Formula; Space group; Theory; Remark; Energy relative to the composition-weighted average of Pt5In and Pt5Ga in their Cmmm forms [meV per atom]
Pt10InGa; C2/m, No. 12; optB86b-vdW; doubtful: it includes the strain energy of another functional's geometry; 7.134